Simulation summary

Crystal	Case	Functional	Remark	d_TS(H–Si) of the bond formed in the reaction [angstrom]	d_TS(N–Si) of the bond formed in the reaction [angstrom]	d_TS(N–H) of the bond cleaved in the reaction [angstrom]	Transition-state distance of the cleaved Si-Si bond [angstrom]	Lower bound on the imaginary frequency of the transition state [1/cm]	ΔZPE‡ relative to the separated reactants [eV]
Si(100)-(2×1) with one Si–OH and one Si–H per dimer and all Si–OH sites along the same edge of the row	reaction aniline → NHPh* + H* (by N-H scission, opening one of the surface's Si-Si bonds), surface cell area 1.18 nm²	r²SCAN+rVV10	the saddle covers only part of the step	2.39	1.96	1.03	3.34	119	0.03